DFT results

We ran r²SCAN+rVV10 on a gain peak (mostly the symmetric C-H stretch of CH3 bonded to N) in the infrared difference spectrum (after less before, reacting groups only, field normal to the surface, 20 cm-1 line width) of the step Zn-O-H* + Hf(NMe2)4 → Zn-O-Hf(NMe2)3* + HNMe2 (earlier: ZnMe2 binds at O-H and loses Me as CH4, then H2O replaces the grafted group's Me with OH, releasing CH4) on SiO₂(101) (α-cristobalite, 4.9 single silanols/nm²) (lateral cell size 1.6 nm²) (remark: such values missed their lab check in r2SCAN+rVV10; the product may have lower forms) and found that its harmonic wavenumber is 2940 cm-1.